Calculated properties

| compound | symmetry | case | theory | remark | average local moment magnitude [Bohr magnetons] | largest absolute magnetic moment on any atom [Bohr magnetons] |
|---|---|---|---|---|---|---|
| Cu | Fm-3m | randomly placed Mo atoms on Cu sites, 5.8 per 100 lattice sites, begun with parallel moments | r²SCAN on PBEsol geometries | this functional tends to overestimate metals' moments; relaxed without spin | 0.01 | 0.58 |
| NiAl | Pm-3m | randomly placed V atoms on Al sites, 11.8 per 100 lattice sites, or 24% of the Al sites, begun with parallel moments | r²SCAN on PBEsol geometries | this functional tends to overestimate metals' moments | 0.16 | 1.51 |